[harmonic transition-state theory on rev-vdW-DF2] the reaction Mo(PF2)(PF3)3* → Mo(PF3)3* + PF2* on Mo(110) (remark: this method missed its lab check on barriers): log10 of the forward rate constant in s⁻¹ (200 °C) = 5.8, log10 of the forward rate constant in s⁻¹ (300 °C) = 7.0, log10 of the forward rate constant in s⁻¹ (400 °C) = 7.9, log10 of the backward rate constant in s⁻¹ (300 °C, per site at unit coverages) = 2.8
[harmonic transition-state theory on RPBE//rev-vdW-DF2] reaction Ru(tmm)(CO)3* + O* → Ru(tmm)(CO)2* + CO2* on Ru(0001), tmm: trimethylenemethane (remark: only an estimate, as no saddle converged): log10 of the forward rate constant in s⁻¹ (200 °C, per site at unit coverages) = -3.9, log10 of the forward rate constant in s⁻¹ (300 °C, per site at unit coverages) = -1.0, log10 of the forward rate constant in s⁻¹ (400 °C, per site at unit coverages) = 1.0, log10 of the backward rate constant in s⁻¹ (300 °C, per site at unit coverages) = 3.9